When KInI3 [R3] is calculated with r²SCAN+D3(BJ), the ΔH_f is -1.23 eV atom⁻¹.
When the (100) Pd6CuAs surface [I4/mmm, No. 139] (8.1 Å film) is calculated with PET-MAD-S 1.6 (machine-learned potential), the surface energy per unit area is 1.38 J/m^2.
We ran DFT-r2SCAN on CoAl3 [P-3m1, No. 164] and found that its N(E) within ~0.4 eV of E_F is 0.472 states/eV per atom, its spin polarization P close to the Fermi level is -26.78 % and its largest atomic spin magnetic moment is 1.019 Bohr magnetons.
We ran DFT-r2SCAN on Ru substituting for Al in Pt3Al [P4/mbm] (1 in 8) and found that its N(E) within ~0.4 eV of E_F is 0.611 states/eV per atom, its spin polarization P close to the Fermi level is 8.22 %, its net spin magnetisation per cell is 4.359 Bohr magnetons and its largest atomic spin magnetic moment is 2.247 Bohr magnetons.
We ran MACE-MPA-0 (machine-learned potential) on MgYAgAu [I4/mmm, No. 139] and found that its modulus of rigidity (Hill average) is 26.02 GPa, its E_Hill is 67.97 GPa, its maximum zone-centre phonon frequency ω_max of the modelled cell is 198.7 cm⁻¹, its ΔH_mix relative to MgYAu2 (P4/mmm) and MgYAg2 (P4/mmm) is -8.165 meV/atom, its ν_H is 0.306 and its polycrystalline P-wave velocity is 3.361 km s⁻¹.
We ran DFT-r2SCAN on the (100) surface of Au5Ag2Cu [I4/mmm] (4.0 Å film) and found that its E_vac − E_F is 5.01 eV.
We ran DFT-PBEsol on SrPtPoO6 [P312] (remark: doubtful) and found that its one-third of the trace of the high-frequency dielectric tensor is 6.937 and its long-wavelength index of refraction (isotropic average) is 2.634.
When ordered Fe2CuAl1.5Ga1.5 [I4/mmm, No. 139] is calculated with BEEF-vdW, the net magnetization is 0.00 μB per atom.
When a Pt-for-Cu substitution in delafossite ScCuO2 [R-3m, No. 166] (1 in 7) is calculated with DFT-HSE06 (remark: doubtful: it includes the strain energy of another functional's geometry), the substitutional energy is 1.85 eV.
When the (10-10) surface of YNi4GaAl2 [R-3m] (5.8 Å film) is calculated with r²SCAN+rVV10, the E_vac − E_F is 4.09 eV.
When CaAl2O4 [P21/m] is calculated with HSE12s, the theoretical maximum bandgap in the neighbourhood of the Fermi energy is 7.267 eV and the theoretical energy gap between occupied and unoccupied states is 7.267 eV.
We ran DFT (LDA) on HP-bismuth oxide and found that its theoretical maximum bandgap in the neighbourhood of the Fermi energy is 1.634 eV and its theoretical energy gap between occupied and unoccupied states is 1.634 eV. In the lab, Bi2O3 (phase not stated) shows a band gap of 2.8 eV (n-type).
When Co2ZnGe [P4/mmm, No. 123] is calculated with DFT-r2SCAN, the N(E) within ~0.4 eV of E_F is 0.563 states/eV per atom.
We ran DFT-PBEsol on the (11-20) surface of AgRu [R-3m] (8.1 Å film) and found that its E_vac − E_F is 4.43 eV.
We ran r²SCAN+D3(BJ)+SOC on the (110) surface of NbAu4 [I4/m] (13.5 Å film) and found that its theoretical energy gap is 0.00 eV.
We ran DFT-PBEsol on the (100) SrBe2N2 surface [I4/mcm, No. 140] (11.2 Å film) and found that its E_vac − E_CBM is 3.09 eV.
We ran BEEF-vdW on the (10-10) Ti5Si surface [R32, No. 155] (5.7 Å film) and found that its N(E) within ~0.2 eV of E_F is 1.492 states/eV per atom.
When a Zn-for-Cu substitution in orthorhombic copper germanate (1 in 6) is calculated with DFT-HSE06 (remark: not the ground state; doubtful: it includes the strain energy of another functional's geometry), the substitutional energy is -1.33 eV.
We ran BLYP on the (110) RuZn4 surface [I4/m, No. 87] (17.7 Å film) and found that its N(E) within ~0.2 eV of E_F is 0.379 states/eV per atom.
When Pb7Se6Te [R-3m, No. 166] is calculated with DFT-HSE06, the theoretical maximum bandgap in the neighbourhood of the Fermi energy is 0.818 eV and the theoretical energy gap between occupied and unoccupied states is 0.818 eV.
When the neutral S vacancy (next to 3 W) in NbW3S4Se4 [P-6m2, No. 187] (36-atom cell) is calculated with rev-vdW-DF2, the N(E) within ~0.4 eV of E_F is 0.295 states/eV per atom.
When the neutral Ta vacancy in Ba3Ta2TiO9 [P-3m1, No. 164] (45-atom cell, from the pure elements) is calculated with PET-MAD-S 1.6 (machine-learned potential), the defect formation energy is 0.14 eV.
When ordered Rb0.5Na0.5HgBr3 [R-3, No. 148] is calculated with DFT-HSE06, the unit-cell parameter a is 7.219 angstrom, the lattice constant c is 25.24 angstrom, the ρ is 4.326 g/cm^3, the mean nearest-neighbour distance is 2.888 angstrom and the smallest interatomic separation is 2.800 angstrom.
When the (11-20) hexagonal cesium vanadium trichloride surface (10.8 Å film) is calculated with DFT-PBEsol (remark: not the ground state), the ionization potential is 2.81 eV.